Crystal	Symmetry	Case	Functional	Remark	Result
isolated B⁰–Ni⁰ atom pair	-	lowest state identified, spin-unrestricted SCF	scalar-relativistic LDA	unlike r2SCAN's	net unpaired electron count at an internuclear distance of 0.2 Å 1; net unpaired electron count at an internuclear distance of 0.25 Å 1; net unpaired electron count at an internuclear distance of 0.3 Å 1; net unpaired electron count at an internuclear distance of 0.35 Å 1; net unpaired electron count at an internuclear distance of 0.4 Å 1; net unpaired electron count at an internuclear distance of 0.45 Å 1
α-quartz GeO2	P3121	Y on Ge's site, in its lowest form at each charge	DD-r2SCAN	not checked against measurements	ΔV_rel (q = -1, E_F = E_V) 22.6 Å³; relaxation volume (charge state -1, electron reservoir at the CBM) 15.0 Å³; linear strain dependence of the formation energy under in-plane biaxial tension on (001), defect charge -1, Fermi level pinned at the valence band edge -82 meV/%; strain derivative of the defect formation energy for uniaxial stress along [100] (tensile strain positive), charge state -1, E_F at the VBM, minimum over defect orientations -54 meV/%; upper limit over orientations of the formation energy vs. tensile strain slope, uniaxial stress along [100], charge -1, Fermi energy at the valence band edge 19 meV/%
non-crystalline InGaZnO4 formed by cooling at 270 kelvin per picosecond	-	O atom (bonded to 2 In, 1 Ga and 1 Zn; to 1 In, 1 Ga and 1 Zn without the defect; 3.95 Å from the defect) at interstitial H (charge +1; as a hydroxyl; nearest metals Zn at 2.4 Å, Zn at 2.6 Å, In at 2.7 Å, Ga at 3.0 Å and In at 3.0 Å)	HSE06 on r2SCAN geometries	such values missed their lab check; a learned potential made the glass; includes a lasting rearrangement of the glass	¹⁷O NMR quadrupolar coupling parameter C_Q 3.93 MHz
the reaction RuCl2(CO)3* → RuCl2(CO)2* + CO* on Ru(0001) precovered with 9.8 H per nm²	-	1.02 nm² cell	harmonic transition-state theory on optB88-vdW//rev-vdW-DF2	the same calculation in rev-vdW-DF2 missed its lab check on clean surfaces' barriers; may be too fast, as any rise to the separated fragments isn't counted	log10 k_fwd (s⁻¹) at 200 °C 11.4; log10 k_fwd (s⁻¹) at 300 °C 11.6; log10 k_fwd (s⁻¹) at 400 °C 11.7; log10 of the reactive uptake coefficient at 300 °C, excluding site blocking by the layer 0.0
gas-phase dissociative electron attachment e⁻ + Mo(EtCp)2H2 → Mo(EtCp)H2⁻ + EtCp	-	-	r2SCAN-D4//ωB97X-D3(BJ)	not checked against measurements; the double hybrid and the other functionals disagree; a ground state's spin is unsure	0 K thermochemical limit for the reaction 3.65 eV
gas-phase dissociation InMe2(nBu) → InMe(nBu) + CH3	-	-	r2SCAN-D4//ωB97X-D3(BJ)	not checked against measurements	BDE at 0 K 2.42 eV
elementary step Mo(NH3)(OH)* → Mo(H2O)(NH2)* on β-Mo2N(001) with Mo/N termination	-	-	RPBE//rev-vdW-DF2	this method puts whole depositions too far uphill	reaction energy with each species adsorbed separately 0.37 eV
electron-impact fragmentation of NHBr2 gas into the cation NHBr⁺ and the atomic anion Br⁻	-	-	r2SCAN-D4//ωB97X-D3(BJ)	not checked against measurements; a ground state's spin is unsure	0 K thermochemical limit for the reaction 8.30 eV
3C-silicon carbide	No. 216	substitutional fluorine on the carbon site (FC), 3C polytype, charge +2, spin 1/2, about C3v symmetry, nucleus: C with 4 Si at 1.88 to 1.89 Å, 3.57 Å from the atom with the most spin, mean of 3 alike	r2SCAN on HSE06 geometries	probably depends on the cell's size; in a test radical the isotropic part was over 25% off the all-electron value	isotropic ¹³C hyperfine coupling constant 9.82 MHz; ¹³C anisotropic hyperfine parameter b (A∥ = a + 2b) 0.06 MHz
tetragonal rutile tin dioxide	-	substitutional titanium on the tin site (TiSn), ground-state structure at each charge state q	r2SCAN meta-GGA	not checked against measurements	P_min (q = 0), lowest principal value of the elastic dipole tensor P_ij (P > 0 for expansion) -9.0 eV; intermediate principal elastic dipole component, charge 0 (sign convention: positive = expansive) -6.1 eV; largest principal value of the elastic dipole tensor in charge state 0 (positive for lattice expansion) -5.3 eV
cyclo[CH2CH2CH2CH2CH2CH]* on Si-terminated hexagonal MoSi2(10-11)	-	-	rev-vdW-DF2	this method missed its lab check	ΔE_form (ref. CH4(g) and H2(g)) 3.51 eV
Ruddlesden-Popper phase Ca3Zr2O7	-	no external stress	DFT-LDA	not checked against measurements	energy relative to 2 perovskite CaZrO3 + 1 rock-salt CaO 273.2 meV per formula unit
gas-phase oxidative addition Rh(EtCp)(CO) + H2 → RhH2(EtCp)(CO)	-	-	r2SCAN-D4//ωB97X-D3(BJ)	the same calculation in ωB97M-V missed its lab check on transition metals' reaction enthalpies	enthalpy change of the reaction at 298 K -166.3 kJ/mol
the reaction CC(O)O* → CO2* + C* on Ir(211)	-	-	RPBE//rev-vdW-DF2	-	E_a from the adsorbed reactant 0.93 eV
phosphosilicate glass (PSG) with P:Si = 1:8 (Si32P4O74 model)	-	reaction P=O + HF → P(F)-OH of one molecule with one P=O bond, at one 1.45 Å bond picked for a low product, with the attacked P bonded to 4 O, and the double bond's O to 1 P, with the molecule beside it, before it reacts	r2SCAN+rVV10	the glass is a bond-switching model	distance from the attacked P to the double bond's O 1.47 Å; P–F distance (attacked atom to the molecule's F) 3.29 Å; separation between the incoming molecule's F and the transferred H 0.98 Å; distance from the double bond's O to the transferred H 1.49 Å
aqueous reaction of OH⁻ with [Al(OH)3-OSi(OH)3]⁻ (a cluster representing a silicate of Al) that breaks the Al–O bond	-	reactants plus 3 explicit H2O, etchant conc. 1 M, hydrolysis route	ωB97M-V/SMD//B3LYP-D4	this method missed its lab check; the change with temperature is unreliable; continuum solvation is poor at so high a charge; the metal has fewer neighbors than in many solids, so may react far more easily than its film; the metal may hold too few waters; ωB97M-V's barriers on metals are below measured ones; forms with a further bridge, which can be much lower, were left out	ΔG‡ at 80 °C (maximum rise in G from the reactants or any prior minimum) 49.6 kJ/mol; log10 of the pseudo-first-order Eyring rate constant per bond in s⁻¹ at 80 °C and 1 mol/L etchant 5.5
gas-phase reaction AlH2(NiPr2) → AlH2 + NiPr2	-	-	PBE0-D3(BJ)	not checked against measurements	enthalpy of bond dissociation at 298 K 369.2 kJ/mol; entropy of reaction at 298 K and 1 bar 180 J/(mol K)
0.5 ML O(3-fold hollow)/Mo(110)-(2×1)	-	C atom (in C2H5O; bonded to 2 H, O and C) of reacted SiMe3(OEt) (split into C3H9Si (on O) and C2H5O (on Mo)), adsorbed at a surface density of 0.89 × 10¹⁴ per cm²	r2SCAN+rVV10	other products may be lower	d(C–H) 1.09 Å; d(C–O) 1.45 Å; carbon–carbon bond length 1.51 Å; height z (z = 0 at the top heavy atom of the adsorbate-free surface) 1.7 Å
SiCl3OH* on mixed Ru/Si-terminated RuSi(110) (CsCl structure)	-	-	rev-vdW-DF2	-	ΔZPVE on adsorption 0.01 eV; Bader charge on the adsorbate (net) -0.02 e; work function change upon adsorption at one adsorbate per 0.97 nm² -0.38 eV; wavenumber of the stiffest harmonic adsorbate mode 3352 cm^-1
bare Cu(110)	-	recoil ejection of Cu from the surface, kick along the outward normal to the Cu atom, which has 7 Cu-Cu bonds to the surface and is outermost, 0.72 nm² cell at 0 K, one trajectory after a recoil of 4.723 eV	r2SCAN molecular dynamics	-	peak restoring force on Cu 1.75 eV/Å; vertical rise Δz of Cu at maximum force 0.73 Å; ejection angle from the surface normal as the Cu clears the surface 0 degrees; parallel kinetic energy E_∥ of Cu on clearing the surface 0.00 eV; kinetic energy of the substrate when Cu clears the surface 0.13 eV; largest slab-atom displacement at the moment the ejected Cu comes clear 0.19 Å
P21/c Hf0.5Zr0.5O2 with 6.25% of the cations replaced by Mg, charge-balanced by O vacancies at 3.12% site concentration	-	in-plane lattice fixed to the polar phase's (001) plane at +2% biaxial strain, most stable orientation of this phase, one Hf15Zr15Mg2O62 special quasirandom structure	r2SCAN+rVV10	-	CN_eff(O) 3.4; mean bond distance of O to its bonded neighbours 2.128 Å
ZnSe	F-43m	P on Se's site at the intrinsic stacking fault on (111), charge -1	r2SCAN meta-GGA	not checked against measurements	dopant segregation energy at the site closest to the fault plane, taken from the side of the polar fault with the lower dopant energy, negative values meaning segregation is favored 0.029 eV; minimum segregation energy over sites near the planar fault, for the side of the polar fault on which the defect has the lower energy, negative if bound to the fault 0.006 eV
Pca21-phase ZrO2 doped with 12.5% Y and 6.25% Ge (cation-site basis) and containing 3.12% compensating O vacancies (O-site basis)	-	σ = 0, single SQS configuration, Zr26Y4Ge2O62	HSE06 hybrid DFT	not checked against measurements; the polar phase is strongly distorted	theoretical electronic band gap (counting any defect levels) 5.4 eV
Si(111), with one H on each top Si atom	-	C atom (in C5H3F6O2; bonded to 3 F and C; one of 2 alike) of reacted hexafluoroacetylacetone (enol) (turned into C5H3F6O2 (with H from the slab, on Si)), coverage 0.87 per nm²	PBEsol ΔSCF on r2SCAN+rVV10 geometries	not checked against measurements; other products may be lower; less sure, as electrons probably drifted into a level that the hole pulls down	C 1s CLS (reference: C in gas-phase Hhfac, bonded to 3 F and C, heavy-neighbour distances 1.34, 1.34, 1.34, 1.52 Å) -2.06 eV